Computed values

optB88-vdW on rev-vdW-DF2 geometries gives an ordered monolayer of the carboxylic acid C9H18O2 (R-COOH → RCOO* + ½ H2, R = octyl) on unmodified ruthenium (10-10) (remark: this kind of calculation missed its lab check) a molecular surface concentration (3.49 or 4.36, whichever has the lower energy per molecule) of 4.36 molecules/nm².

rev-vdW-DF2 gives an ordered monolayer of the thiol C4H10S (R-SH → RS* + ½ H2, R = butyl) on bare NiAl(110) (remark: this kind of calculation missed its lab check) a molecular surface concentration (3.46 or 4.33, whichever has the lower energy per molecule) of 4.33 molecules/nm².

rev-vdW-DF2 gives an ordered monolayer of the carboxylic acid C13H23F3O2 (R-COOH → RCOO* + H*, R = 12,12,12-trifluorododecyl, H* on a surface anion) on clean wurtzite ZnO(10-10) (remark: this kind of calculation missed its lab check) an energetically most favorable coverage on a per-molecule basis (out of 2.39, 2.98 and 3.98) of 2.98 molecules/nm².

BEEF-vdW on rev-vdW-DF2 geometries gives an ordered monolayer of the thiol C7H8S (R-SH → RS* + H*, R = benzyl, H* on a surface anion) on clean GaN(10-10) surface (remark: this kind of calculation missed its lab check) an energetically most favorable coverage on a per-molecule basis (out of 2.43, 3.04 and 4.06) of 2.43 molecules/nm².